Computed values

According to r2SCAN+rVV10, a surface Si atom (bonded to 3 Co and 3 Si, and to N of the adsorbate; level with the adsorbate-free surface's top heavy atom) beside intact adsorbed tBuNH2 on Si-terminated bare CoSi2(111) surface (outermost trilayer Si-Co-Si) (θ = 0.91 nm⁻²) has a d_min(Si–Co) of 2.26 Å, a maximum Si–Co bond length of 2.32 Å, a shortest Si–Si bond length of 2.58 Å, a maximum Si–Si bond length of 2.60 Å and a length of the Si-N bond to the adsorbed species of 1.97 Å.
According to r2SCAN, a Ga atom (bonded to 4 O; 3.77 Å from the defect) at an O vacancy (charge 0; the missing O was bonded to 4 Ga; nearest metals Ga at 1.4 Å, Ga at 2.0 Å, Ga at 2.1 Å, Ga at 2.2 Å and Ga at 3.4 Å) in non-crystalline Ga2O3 (remark: not checked against measurements; a learned potential made the glass; with the core hole its sign may differ) has an initial-state ΔBE(Ga 1s) vs. the Ga mean in the defect-free film of 0.36 eV and a Ga 1s binding energy shift without final-state effects, relative to the same atom in the absence of the defect of 0.17 eV.
At the r2SCAN+rVV10 level, SiH2I2 adsorbed on a full inhibitor layer of butanethiol (bound by BuSH → C4H9S* + ½ H2; 6.1 per nm²) on bare Cu(111) slab (supercell area of 1.48 nm²) (remark: not checked against measurements) shows a molecular adsorption energy (negative if bound) of -0.29 eV.
At the ωB97M-V//ωB97X-D3(BJ) level, the dipolar dissociation (DD) channel e⁻ + TeO2Cl2 → O⁻ + [TeOCl2]⁺ + e⁻ (gas phase) (remark: not checked against measurements; unsure, as CCSD(T) disagrees) shows a thermodynamic energy threshold E_thr at 0 K of 10.63 eV.
At the r2SCAN+rVV10 level, zinc blende Al0.83Sc0.17N with Gd on 12.5% of the cation sites (stress-free, one quasi-random Al34Sc8Gd6N48 cell) shows an effective CN of Al of 4.0, a mean bond length of aluminum atoms of 1.915 Å, an effective CN of Sc of 4.0, a mean bond length of scandium atoms of 2.074 Å, an effective CN of Gd of 4.0 and a mean bond length of gadolinium atoms of 2.232 Å.
At the LAK on r2SCAN geometries level, an In atom (bonded to 5 O; 3.38 Å from the defect) at an O vacancy holding one H (charge -1; as H on metal; the missing O was bonded to 2 In and 1 Ga; nearest metals Ga at 2.1 Å, Ga at 2.3 Å, In at 2.6 Å, In at 2.8 Å and In at 3.5 Å) in non-crystalline InGaZnO4 (remark: such values missed their lab check, which had only other elements; a learned potential made the glass; it may ionize in a larger cell; metals trap two of the electrons, and in HSE06 such forms are almost never as stable as charge +1) shows a ¹¹⁵In NQCC (C_Q) of -239 MHz.
At the B3LYP-D4/C-PCM with no outer waters level, the aqueous species Cu(CHO2)(H2O)5⁺ (octahedral, doublet, ligand bound by 1 carboxyl O; ligand, in any protonation state: formate) shows a highest ν_harm of 3843 cm^-1.
At the r2SCAN+rVV10 level, the reaction O-H* + MoCp2H2 → O-MoH(C5H5)2* + H2 (MoCp2H2 = bis(cyclopentadienyl)dihydridomolybdenum) at a full inhibitor layer of bis(dimethylamino)dimethylsilane (bound by SiMe2(NMe2)2 + H* → SiC4H12N* + C2H7N; 2.1 per nm²) on amorphous SiO2 film surface with an areal OH density of 4.1/nm² (supercell area of 1.45 nm²) (remark: not checked against measurements; one patch of a glass that a learned potential made; the separated products may be too high; the slab has a lower form) shows a ΔE, separated reactants → separated products of 0.50 eV.
At the r2SCAN+rVV10 level, wz-Al0.67Sc0.33N with a cation-site Y concentration of 8.33% ((0001) film, +2% epitaxial strain, one Al28Sc16Y4N48 SQS supercell) (remark: this method missed its lab check) shows a basal-plane high-frequency permittivity ε∞,11, 3 ∥ c of 5.25 and an εzz^∞ (z ∥ c) of 5.50.
At the ωB97M-V//ωB97X-D3(BJ) level, gaseous GaCl2(dmp) (name: dichloro(3-dimethylaminopropyl)gallium) shows a contribution of carbon 2p atomic orbitals to the molecular orbital that loses an electron on vertical ionization of 47 %, a contribution of chlorine 3p atomic orbitals to the molecular orbital that loses an electron on vertical ionization of 28 %, a contribution of nitrogen 2p atomic orbitals to the molecular orbital that loses an electron on vertical ionization of 8 %, a contribution of hydrogen 1s atomic orbitals to the molecular orbital that loses an electron on vertical ionization of 7 % and a hole-orbital RMS radius (vertical ionisation) of 2.2 Å.
At the a mean-field microkinetic model on RPBE//rev-vdW-DF2 (worse than guessing on published processes) level, thermal-mode ALD Mo on Mo(321) (precursor: Mo(CO)6, co-reactant: O3) (doses: 10 Pa for 2 s then 100 Pa for 10 s, with 5 s purges) (remark: this model missed its lab check; every site acts as a step edge in the model; the model has no sink for the precursor's carbon, so any that stays limits growth; saturation is unsure, as dense layers rebuild the surface; unlimited, CVD-like growth from an endless supply of gas, with solid Mo2C favoured) shows a net Mo gain per ALD cycle at a substrate temperature of 400 °C of 15000 atoms/nm².
At the r2SCAN level, rock-salt SnP in Fm-3m, no. 225 (remark: not checked against measurements) shows an e-ph coupling constant of 0.561, a transport EPC constant λtr of 0.650 and a logarithmic average phonon frequency ω_log of 19.5 meV.
At the transition-state theory on rev-vdW-DF2//r2SCAN+rVV10 level, the reaction Hf(NMe2)4 → HfC8H24N4(H)* (in which the surface's O-H bond parts, with what it took from the surface in brackets; Hf(NMe2)4 = tetrakis(dimethylamido)hafnium) at a full inhibitor layer of (diethylamino)trimethylsilane (bound by SiMe3(NEt2) + H* → SiC3H9* + C4H11N; 2.5 per nm²) on amorphous HfO2 film surface with an areal OH density of 6.7/nm² (10 Pa gas pressure, 1.19 nm² cell) (remark: not checked against measurements; a product has no bond to the surface, and might desorb; one patch of a glass that a learned potential made; the product can fall back, so it assumes a further step that takes 1 s; with estimated vibrations) shows a log10 of the net turnover frequency in s⁻¹ at 150 °C, neglecting competing reactions of -15.8, a log10 of the net turnover frequency in s⁻¹ at 250 °C, neglecting competing reactions of -16.8 and a log10 of the net turnover frequency in s⁻¹ at 350 °C, neglecting competing reactions of -17.4.
According to CCSD(T)//ωB97X-D3(BJ), the gas-phase dissociative electron attachment e⁻ + IrMeF3 → IrF3⁻ + CH3 (remark: not checked against measurements; a ground state's spin is unsure) has a thermodynamic energy threshold E_thr at 0 K of -0.90 eV.
According to ωB97M-V/SMD//B3LYP-D4, the aqueous cleavage of the Si-O bond of Si(C3H7)(OH)2-OSiH3 (a cluster model of a low-k film or a silane's monolayer) by water (alt. to lowest path found, associative mechanism, pure H₂O, 3 additional explicit H₂O) (remark: this method missed its lab check) has an effective activation Gibbs energy at 25 °C (maximum rise above the lowest preceding minimum, reactants included) of 116.1 kJ/mol.
According to PBE0-D3(BJ), the gas-phase reaction IrCp(CO)(SMe2) → IrCp(CO) + Me2S (remark: not checked against measurements; a ground state's spin is unsure) has a bond dissociation energy at 298 K (as an enthalpy) of 211.1 kJ/mol and a molar reaction entropy Δ_rS_m at 298 K and 1 bar of 193 J/(mol K).
According to LDA on r2SCAN+rVV10 geometries, a cubic MgO (100) slab model (rock salt, Fm-3m, 8 cation layers, no substrate) (2×2 slab, coverage of 4 H2O per 35 Å² on each face) (remark: not checked against measurements; sensitive to the arrangement of H) has an absolute vacuum-level difference between the two surfaces of 0.00 eV.
According to r2SCAN with half a core hole, the mean spectrum of 8 random O atoms in amorphous In-Zn-O with In:Zn = 1:3 (defect-free, melt-quenched sample 3, broadened by 1 eV, energy scale aligned to the experimental peak of ZnO) (remark: not checked against measurements; a learned potential made the glass) has a maximum cross section σ_max of the sole O K-edge absorption peak of 1.05 Mb.
At the LC-ωPBE-D3(BJ)/SMD//B3LYP-D4 level, the aqueous cleavage of the Si-N bond of SiF3-NHSiH3 (a cluster model of silicon nitride) by water (helped by NH4⁺) (3 added explicit waters, c(etchant) = 1 mol/L, along the associative path) (remark: this method missed its lab check) shows a ΔG(separated reactants → reactant complex) at 25 °C of 25.8 kJ/mol, a first transition-state free energy referenced to the reactants at infinite separation (silicon–oxygen bond formation, 25 °C) of 34.4 kJ/mol, a Gibbs energy change from the separated reactants to the first intermediate (adduct) at 25 °C of 13.8 kJ/mol, a second-intermediate free energy referenced to the free reactants (adduct, 25 °C) of 24.7 kJ/mol, a Gibbs free energy change for forming the third intermediate (adduct) from the isolated reactants at 25 °C of -13.2 kJ/mol and a product-complex free energy at 25 °C, referenced to the free reactants of -43.5 kJ/mol.
According to LAK on r2SCAN geometries, an O atom (bonded to 3 In and 1 Zn; to 3 In without the defect; 3.74 Å from the defect) at an O vacancy holding two H (charge 0; as two H on metals; the missing O was bonded to 1 In, 1 Ga and 2 Zn; nearest metals In at 1.9 Å, Ga at 2.0 Å, Zn at 2.1 Å, Zn at 2.2 Å and Zn at 3.6 Å) in amorphous In-Ga-Zn oxide (In:Ga:Zn = 2:1:1) (remark: such values missed their lab check; a learned potential made the glass) has a ¹⁷O C_Q of 3.78 MHz.
According to ωB97M-V//ωB97X-D3(BJ), gaseous Ti(NHMe)4 (name: tetrakis(methylamido)titanium) has a contribution of nitrogen 2p atomic orbitals to the molecular orbital that loses an electron on vertical ionization of 80 %, a contribution of hydrogen 1s atomic orbitals to the molecular orbital that loses an electron on vertical ionization of 10 %, a contribution of titanium 3d atomic orbitals to the molecular orbital that loses an electron on vertical ionization of 6 % and a hole-orbital RMS radius (vertical ionisation) of 1.9 Å.
At the HSE06 (partly with r2SCAN force constants) + T-matrix and Boltzmann transport level, interstitial Al in zinc-blende GaAs in F-43m (charge +3, no free-carrier scattering, 1e20 defects/cm³) (remark: the same calculation in r2SCAN missed its lab check on dopants that give free carriers; the defect's scattering is probably a little low) shows a phonon thermal conductivity at 300 K including only the defect's force-constant perturbation and not its mass of 28.2 W m-1 K-1.
According to binary-encounter-Bethe (BEB) theory on Hartree-Fock orbitals with an ωB97M-V threshold, gaseous WSF2 (name: difluorosulfidotungsten) (remark: not checked against measurements; Hartree-Fock's electronic state may differ from DFT's) has a kiz (Maxwellian, Te = 2 eV) of 3.4e-16 m³/s, a kiz (Maxwellian, Te = 3 eV) of 2.4e-15 m³/s, a kiz (Maxwellian, Te = 5 eV) of 1.4e-14 m³/s and a kiz (Maxwellian, Te = 10 eV) of 6.9e-14 m³/s.
At the PBEsol level, an Ir adatom on Ir(110) (remark: the same calculation in r2SCAN+rVV10 missed its lab check on barriers) shows an Ea for hopping along the fast-diffusion direction of 1.075 eV, a hopping diffusion barrier along the second easiest direction of 1.707 eV and an exchange-mechanism migration barrier of the adatom at the surface of 1.060 eV.
According to ωB97M-V/SMD//B3LYP-D4, the Ge-O bond-breaking step in wet etching of GeO2 (modeled by the Ge(OH)2F-OGe(OH)3 cluster) by liquid water (microsolvated by 3 additional waters, in pure water, associative channel) (remark: this method missed its lab check; in ωB97M-V/SMD it lies below a neighboring minimum, so is no barrier from that side) has a ΔG(separated reactants → TS2) at 25 °C (H transfer) of -0.7 kJ/mol.
At the scalar-relativistic PBE0 level, a two-atom system of uncharged Si and I in free space (lowest electronic state found, relative to the separated-atom limit) (remark: not checked against measurements) shows an interaction potential at an internuclear distance of 1.2 Å of 63.06 eV, an interaction potential at an internuclear distance of 1.3 Å of 43.24 eV, an interaction potential at an internuclear distance of 1.4 Å of 28.93 eV, an interaction potential at an internuclear distance of 1.5 Å of 18.62 eV, an interaction potential at an internuclear distance of 1.6 Å of 11.29 eV and an interaction potential at an internuclear distance of 1.8 Å of 2.655 eV.
At the transition-state theory on HSE06-D3(BJ)//r2SCAN+rVV10 level, the reaction [C2H5O]* + Hf(NMe2)4 → NMe2* + [C2H5O]Hf(NMe2)3 (Hf(NMe2)4 = tetrakis(dimethylamido)hafnium) at a full inhibitor layer of ethanol (bound by EtOH + OH* → C2H5O* + H2O; 4.1 per nm²), less one molecule per cell, on amorphous TiO2 film surface with an areal OH density of 4.1/nm² (10 Pa gas pressure, 1.46 nm² cell) (remark: not checked against measurements; a higher saddle may lie on the way; in the adsorbed product the ligand only bridges to the surface; no saddle was found; one patch of a glass that a learned potential made; the products lie above the transition state; with estimated vibrations) shows a log10 of the net turnover frequency in s⁻¹ at 150 °C, neglecting competing reactions of 1.7, a log10 of the net turnover frequency in s⁻¹ at 250 °C, neglecting competing reactions of 2.9 and a log10 of the net turnover frequency in s⁻¹ at 350 °C, neglecting competing reactions of 2.9.
At the transition-state theory with Eckart tunneling on ωB97M-V//ωB97X-D3(BJ) level, the exchange reaction GaF3(g) + AlH3(g) → GaHF2(g) + AlH2F(g) (remark: not checked against measurements; in ωB97M-V at 300 °C it's limited by collisions, so only an upper bound; overstated, as the saddle lies below the reactants; the pair may be trapped as a complex) shows a log10 of the fraction of collisions leading to reaction at 100 °C (high-pressure limit) of 0.0, a log10 of the fraction of collisions leading to reaction at 200 °C (high-pressure limit) of 0.0, a log10 of the fraction of collisions leading to reaction at 300 °C (high-pressure limit) of 0.0 and a log10 of the fraction of collisions leading to reaction at 400 °C (high-pressure limit) of 0.0.
At the r2SCAN level, an O atom (bonded to 4 Zn; 3.13 Å from the defect) at an O vacancy (charge +2; the missing O was bonded to 4 Zn; nearest metals Zn at 1.9 Å, Zn at 2.0 Å, Zn at 2.1 Å, Zn at 2.5 Å and Zn at 2.9 Å) in amorphous In-Zn-O with In:Zn = 1:5 (remark: such values missed their lab check; a learned potential made the glass) shows a ¹⁷O C_Q of -2.04 MHz and an EFG tensor asymmetry of 0.61.
According to HSE06, a near-interfacial In DB backed by one O and two As in the HfO2/InAs(001) heterostructure (In-terminated substrate) (0.3 Å into the InAs from interface 1, the upper cation-terminated (001) face of InAs against HfO2, total charge 0, reaction: In• + HF → In-F + H) (remark: one path at one site in one model; the released atom ends up bonded, not free; not checked against measurements) has an apparent reaction barrier measured from the isolated neutral dangling bond and gaseous HF of 0.57 eV, an energy of the reaction-path end point relative to the neutral dangling bond and HF at infinite separation of -0.28 eV and a reaction energy from isolated reactants to isolated products of 1.03 eV.
According to ωB97M-V//ωB97X-D3(BJ), the gas-phase electron-impact dissociative ionization e + ZrCl3(O2CH) → ZrCl3⁺ + O2CH + 2e (remark: not checked against measurements) has a thermodynamic energy threshold E_thr at 0 K of 13.18 eV.
According to r2SCAN+rVV10, the Pt(111) surface carrying 11.2 adsorbed oxygen atoms per nm², with no termination before adsorption (cell area 0.80 nm²) (remark: a rebuilt layer, which a real surface needn't reach; r2SCAN+rVV10's magnetism here may be an artefact; this method missed its lab check on level shifts) has a vacuum level relative to the Fermi level of 6.47 eV and a work function shift with respect to the unmodified surface of 0.68 eV.